DFT results

[HSE06 on r²SCAN geometries] amorphous indium gallium zinc oxide with an atomic ratio of In:Ga:Zn = 2:1:2, Ga atom (neighbours O at 1.84, 1.87 and 1.88 Å; nearest metal In at 3.03 Å; 1.68 Å from the defect) with the most spin in its sphere at an O vacancy (charge +1; the missing O was bonded to 2 Ga and 1 Zn; nearest metals Ga at 1.7 Å, Zn at 2.0 Å, Ga at 2.3 Å, Zn at 3.0 Å and In at 3.1 Å) (remark: not checked against measurements; a learned potential made the glass; it may ionize in a larger cell; this method's Ga and In couplings were 30 to 70% too small in two measured radicals; the isotropic part lacks core polarization; this form is never the stable one in HSE06): A_iso(⁶⁹Ga) = 2198 MHz, principal hyperfine parameter Aii(⁶⁹Ga), smallest by absolute value = 2131 MHz, ⁶⁹Ga hyperfine coupling Ayy (intermediate-magnitude principal value) = 2134 MHz, ⁶⁹Ga hyperfine coupling Azz (largest-magnitude principal value) = 2329 MHz
[hybrid DFT (HSE06)] 3C-GaP, vacancy–H complex (V_Ga–H_i), ground-state structure at each charge state q (remark: not checked against measurements): E(0/-) - E_VBM = 0.48 eV, ∂(ε(0/-1) − E_VBM)/∂P = -12 meV/GPa, shift per unit pressure of the (0/-1) trap depth measured from the conduction band edge, EC − ET = -8 meV/GPa
[PW6B95-D3(BJ)//ωB97X-D3(BJ)] gas-phase reaction SiCl(CH3)3 + SiH3OSiOSiH3 → Si(CH3)3(SiCl(OSiH3)2), second reactant: a molecular model of a twofold Si, which is a silylene; surface modeled: silica (remark: not checked against measurements): ΔH‡(298 K) relative to separated reactants on the singlet surface = 54.3 kJ/mol
[LC-ωPBE-D3(BJ)/SMD//B3LYP-D4] aqueous cleavage of the Si-B bond of SiH2(OH)-BH3⁻ (a cluster model of boron-doped silicon) by HF, direct reaction in 1 M etchant without forming an adduct, 3 extra explicit solvent waters (remark: this method missed its lab check; the change with temperature is unreliable): lg(k/s⁻¹) per bond from Eyring theory at 80 °C and c(etchant) = 1 mol/L = 0.4
[scalar-relativistic MP2] an isolated pair of neutral Cd and Hg atoms, lowest electronic state found, head-on collision, by centre-of-mass energy (remark: not checked against measurements): minimum approach distance at an energy of 1 eV = 2.362 angstrom, minimum approach distance at an energy of 3 eV = 2.116 angstrom, minimum approach distance at an energy of 10 eV = 1.834 angstrom, minimum approach distance at an energy of 30 eV = 1.574 angstrom, minimum approach distance at an energy of 100 eV = 1.283 angstrom, minimum approach distance at an energy of 300 eV = 1.019 angstrom
[r²SCAN+rVV10] (0001) slab in vacuum with 6 cation layers cleaved from bulk wurtzite AlN (space group P6_3mc), 2×2 supercell, 3 F⁻ adsorbed on the positive surface and as many H⁺ on the negative surface per 33 Å² cell (remark: the same calculation in HSE06 missed its lab check; sensitive to the arrangement of H; the k-mesh can miss a band edge): ionization energy (IE) from the bulk VBM at the face with positive polarization charge = 9.64 eV, ionization energy from the bulk VBM at the negative polar surface = 4.26 eV
[r²SCAN-D4//ωB97X-D3(BJ)] the gas-phase dissociative electron attachment e⁻ + WOI2 → WI2 + O⁻ (remark: not checked against measurements): thermochemical threshold at 0 K = 6.30 eV
[DFT-PBEsol] wurtzite Ga0.75Sc0.25N with La on 8.33% of the cation sites, stress-free, one quasi-random Ga32Sc12La4N48 cell (remark: the same calculation in HSE06 missed its lab check): calculated bandgap energy (counting any defect levels) = 1.8 eV